melt-quenched amorphous Si–Te (23 at.% Si and 77 at.% Te) by r²SCAN+rVV10 (remark: a learned potential made the glass) → mean Born charge (Si) 1.89 e, mean Born charge (Te) -0.56 e
melt-quenched amorphous Zr-Al-Si-Hf-O-N (cation ratio Zr:Al:Si:Hf = 52:24:19:5, N/(N+O) = 0.36) by r²SCAN+rVV10 (remark: a learned potential made the glass) → mean Born charge (Al) 2.95 e, mean Born charge (Hf) 4.95 e, mean Born charge (N) -2.87 e, mean Born charge (O) -2.42 e, mean Born charge (Si) 3.39 e, mean Born charge (Zr) 4.82 e
melt-quenched amorphous AlBSiCaOx (Al:B:Si:Ca = 62:20:11:7) by r²SCAN+rVV10 (remark: a learned potential made the glass) → mean Born charge (Al) 2.75 e, mean Born charge (B) 2.13 e, mean Born charge (Ca) 2.42 e, mean Born charge (O) -1.74 e, mean Born charge (Si) 3.11 e
melt-quenched amorphous Si-O-N (N/(N+O) = 0.14) by r²SCAN+rVV10 (remark: a learned potential made the glass; the cells have voids) → mean Born charge (N) -1.93 e, mean Born charge (O) -1.66 e, mean Born charge (Si) 3.18 e
melt-quenched amorphous Sb–Te (41 at.% Sb and 59 at.% Te) by r²SCAN+rVV10 (remark: a learned potential made the glass) → mean Born charge (Sb) 3.05 e, mean Born charge (Te) -2.11 e
melt-quenched amorphous aluminum lanthanum oxide (Al0.82La0.18O1.5) by r²SCAN+rVV10 (remark: a learned potential made the glass) → mean Born charge (Al) 2.74 e, mean Born charge (La) 3.95 e, mean Born charge (O) -1.98 e
melt-quenched amorphous hafnium lanthanum oxide (La/(Hf+La) = 0.08) by r²SCAN+rVV10 (remark: a learned potential made the glass) → mean Born charge (Hf) 4.98 e, mean Born charge (La) 4.36 e, mean Born charge (O) -2.51 e
melt-quenched amorphous Ge–Sb–Se (18 at.% Ge, 17 at.% Sb and 65 at.% Se) by r²SCAN+rVV10 (remark: a learned potential made the glass) → mean Born charge (Ge) 2.52 e, mean Born charge (Sb) 2.82 e, mean Born charge (Se) -1.45 e
melt-quenched amorphous Al-Si-Ca-O-N (cation ratio Al:Si:Ca = 40:40:20, N/(N+O) = 0.28) by r²SCAN+rVV10 (remark: a learned potential made the glass) → mean Born charge (Al) 2.64 e, mean Born charge (Ca) 2.42 e, mean Born charge (N) -2.18 e, mean Born charge (O) -1.88 e, mean Born charge (Si) 3.05 e
melt-quenched amorphous ZnSiOx (Zn:Si = 75:25) by r²SCAN+rVV10 (remark: a learned potential made the glass) → mean Born charge (O) -1.87 e, mean Born charge (Si) 3.16 e, mean Born charge (Zn) 2.07 e
amorphous La43Al22Hf18Zr17 oxynitride with 46% N by r²SCAN+rVV10 (remark: a learned potential made the glass) → mean Born charge (Al) 2.62 e, mean Born charge (Hf) 4.26 e, mean Born charge (La) 4.12 e, mean Born charge (N) -3.08 e, mean Born charge (O) -2.61 e, mean Born charge (Zr) 4.49 e
melt-quenched amorphous LaSrZrTiOx (La:Sr:Zr:Ti = 56:19:17:8) by r²SCAN+rVV10 (remark: a learned potential made the glass) → mean Born charge (La) 4.06 e, mean Born charge (O) -2.55 e, mean Born charge (Sr) 2.53 e, mean Born charge (Ti) 4.10 e, mean Born charge (Zr) 4.77 e
melt-quenched amorphous P–Se–S (10 at.% P, 77 at.% Se and 13 at.% S) by r²SCAN+rVV10 (remark: a learned potential made the glass) → mean Born charge (P) 1.75 e, mean Born charge (S) -0.72 e, mean Born charge (Se) -0.10 e
amorphous Si64La22Mg8K6 oxide by r²SCAN+rVV10 (remark: a learned potential made the glass) → mean Born charge (K) 1.22 e, mean Born charge (La) 3.87 e, mean Born charge (Mg) 2.03 e, mean Born charge (O) -1.83 e, mean Born charge (Si) 3.22 e
melt-quenched amorphous AlScSiOx (Al:Sc:Si = 55:35:10) by r²SCAN+rVV10 (remark: a learned potential made the glass) → mean Born charge (Al) 2.78 e, mean Born charge (O) -2.00 e, mean Born charge (Sc) 3.53 e, mean Born charge (Si) 3.28 e
melt-quenched amorphous aluminum yttrium oxide (Y/(Al+Y) = 0.32) by r²SCAN+rVV10 (remark: a learned potential made the glass) → mean Born charge (Al) 2.71 e, mean Born charge (O) -2.01 e, mean Born charge (Y) 3.63 e
melt-quenched amorphous Ge–Sb–S (31 at.% Ge, 11 at.% Sb and 58 at.% S) by r²SCAN+rVV10 (remark: a learned potential made the glass) → mean Born charge (Ge) 2.38 e, mean Born charge (S) -1.69 e, mean Born charge (Sb) 2.51 e
melt-quenched amorphous SiNOH (atomic ratio Si:N:O:H = 30:20:10:40, 2.102 g/cm3) by r²SCAN+rVV10 (remark: a learned potential made the glass) → mean Born charge (H) -0.38 e, mean Born charge (N) -2.24 e, mean Born charge (O) -1.90 e, mean Born charge (Si) 2.63 e
melt-quenched amorphous InSnSiOx (In:Sn:Si = 36:34:30) by r²SCAN+rVV10 (remark: a learned potential made the glass) → mean Born charge (In) 3.28 e, mean Born charge (O) -1.92 e, mean Born charge (Si) 3.32 e, mean Born charge (Sn) 3.92 e
melt-quenched amorphous zirconium germanium tellurium oxide (Te/(Zr+Ge+Te) = 0.28, Ge/(Zr+Ge+Te) = 0.05) by r²SCAN+rVV10 (remark: a learned potential made the glass) → mean Born charge (Ge) 3.71 e, mean Born charge (O) -2.45 e, mean Born charge (Te) 4.20 e, mean Born charge (Zr) 5.24 e
melt-quenched amorphous ZrLaHfNbOx (Zr:La:Hf:Nb = 38:29:19:14) by r²SCAN+rVV10 (remark: a learned potential made the glass) → mean Born charge (Hf) 4.98 e, mean Born charge (La) 4.32 e, mean Born charge (Nb) 5.76 e, mean Born charge (O) -2.56 e, mean Born charge (Zr) 5.09 e
melt-quenched amorphous Si-O-N (N/(N+O) = 0.66) by r²SCAN+rVV10 (remark: a learned potential made the glass) → mean Born charge (N) -2.29 e, mean Born charge (O) -1.93 e, mean Born charge (Si) 3.26 e
melt-quenched amorphous La-Hf-O-N (cation ratio La:Hf = 56:44, N/(N+O) = 0.13) by r²SCAN+rVV10 (remark: a learned potential made the glass) → mean Born charge (Hf) 4.56 e, mean Born charge (La) 4.15 e, mean Born charge (N) -3.13 e, mean Born charge (O) -2.62 e
melt-quenched amorphous Al-Si-O-N (cation ratio Al:Si = 82:18, N/(N+O) = 0.5) by r²SCAN+rVV10 (remark: a learned potential made the glass) → mean Born charge (Al) 2.72 e, mean Born charge (N) -2.34 e, mean Born charge (O) -2.03 e, mean Born charge (Si) 3.07 e
amorphous Sn50Ge28W17Al5 oxide by r²SCAN+rVV10 (remark: a learned potential made the glass) → mean Born charge (Al) 3.24 e, mean Born charge (Ge) 3.56 e, mean Born charge (O) -1.95 e, mean Born charge (Sn) 4.22 e, mean Born charge (W) 5.23 e
melt-quenched amorphous Sn-Ga-In-O (cation ratio Sn:Ga:In = 73:17:10) by r²SCAN+rVV10 (remark: a learned potential made the glass) → mean Born charge (Ga) 3.12 e, mean Born charge (In) 3.37 e, mean Born charge (O) -2.06 e, mean Born charge (Sn) 4.06 e
melt-quenched amorphous B-Si-O-N (cation ratio B:Si = 53:47, N/(N+O) = 0.32) by r²SCAN+rVV10 (remark: a learned potential made the glass; the cells have voids) → mean Born charge (B) 2.11 e, mean Born charge (N) -1.95 e, mean Born charge (O) -1.67 e, mean Born charge (Si) 3.21 e
melt-quenched amorphous LaZrMgHfOx (La:Zr:Mg:Hf = 32:29:21:18) by r²SCAN+rVV10 (remark: a learned potential made the glass) → mean Born charge (Hf) 4.78 e, mean Born charge (La) 4.16 e, mean Born charge (Mg) 2.07 e, mean Born charge (O) -2.48 e, mean Born charge (Zr) 4.86 e
melt-quenched amorphous In–Ge–Se (5 at.% In, 36 at.% Ge and 59 at.% Se) by r²SCAN+rVV10 (remark: a learned potential made the glass) → mean Born charge (Ge) 2.26 e, mean Born charge (In) 3.01 e, mean Born charge (Se) -1.64 e
amorphous Si30Ga26Zn25W19 oxide by r²SCAN+rVV10 (remark: a learned potential made the glass) → mean Born charge (Ga) 2.99 e, mean Born charge (O) -1.79 e, mean Born charge (Si) 3.34 e, mean Born charge (W) 4.89 e, mean Born charge (Zn) 2.17 e
melt-quenched amorphous Si-Al-Zr-O-N (cation ratio Si:Al:Zr = 56:35:9, N/(N+O) = 0.34) by r²SCAN+rVV10 (remark: a learned potential made the glass) → mean Born charge (Al) 2.78 e, mean Born charge (N) -2.27 e, mean Born charge (O) -1.94 e, mean Born charge (Si) 3.25 e, mean Born charge (Zr) 4.44 e
melt-quenched amorphous Ge–Te–Se–S (33 at.% Ge, 29 at.% Te, 7 at.% Se and 31 at.% S) by r²SCAN+rVV10 (remark: a learned potential made the glass) → mean Born charge (Ge) 2.38 e, mean Born charge (S) -1.71 e, mean Born charge (Se) -1.48 e, mean Born charge (Te) -0.52 e